{"formula": "Sc₄AsBi₃", "sg": "#65", "case": "V_Bi⁰ (site 2 of 2), 32-atom cell", "xc": "PBEsol", "density of states within about 0.4 eV of the Fermi energy [states/eV per atom]": 0.362}
{"formula": "Ca6Mg5Al", "sg": "C2/m", "xc": "HSE06", "density of states within about 0.4 eV of the Fermi energy [states/eV per atom]": 0.575}
{"formula": "MnRh4NiGa2", "sg": "P4/mmm", "case": "Co substituting for Ni, 1 in 4", "xc": "r2SCAN", "density of states within about 0.4 eV of the Fermi energy [states/eV per atom]": 0.435, "spin polarisation near the Fermi level [%]": -27.80, "total spin moment per cell [μ_B]": 28.61, "maximum atom-resolved spin moment [μ_B]": 3.947}
{"formula": "Zr₃NbC₂N₂", "sg": "#166", "case": "Zr_Nb⁰, 32-atom cell", "xc": "WC", "density of states within about 0.4 eV of the Fermi energy [states/eV per atom]": 0.309}
{"formula": "Zr₈In₄AlGa₃", "sg": "#139", "xc": "r2SCAN-L", "density of states within about 0.4 eV of the Fermi energy [states/eV per atom]": 0.597}
{"formula": "La₂Rh₂In₃", "sg": "#12", "case": "Ga_In (next to 2 In, 6 La and 4 Rh), 16.7% Ga", "xc": "optB86b-vdW", "density of states within about 0.4 eV of the Fermi energy [states/eV per atom]": 0.650}
{"formula": "Cu₆CrO₈", "sg": "#225", "case": "Fᵢ⁰, 30-atom cell", "xc": "OFR2", "density of states within about 0.4 eV of the Fermi energy [states/eV per atom]": 0.372, "spin polarisation near the Fermi level [%]": -1.53, "total spin moment per cell [μ_B]": 4.018, "maximum atom-resolved spin moment [μ_B]": 2.267}
{"formula": "MoAl4", "sg": "Cm", "xc": "N12", "density of states within about 0.4 eV of the Fermi energy [states/eV per atom]": 0.364}
{"formula": "Nb6CrGa2", "sg": "P31m", "case": "Ge substituting for Ga, 1 in 6", "xc": "HSE06", "density of states within about 0.4 eV of the Fermi energy [states/eV per atom]": 0.639}
{"formula": "HfTaNb₆", "sg": "#38", "case": "Mn_Ta, 25% Mn", "xc": "PBEsol", "density of states within about 0.4 eV of the Fermi energy [states/eV per atom]": 1.328}
{"formula": "Y₃CoAl₃Sn₂", "sg": "#157", "case": "V_Al⁰, 27-atom cell", "xc": "MGGAC", "density of states within about 0.4 eV of the Fermi energy [states/eV per atom]": 0.339}
{"formula": "Ag₄Al₇", "sg": "#1", "case": "Zn_Ag (site 2 of 4), 1 in 12", "xc": "HISS", "density of states within about 0.4 eV of the Fermi energy [states/eV per atom]": 0.242}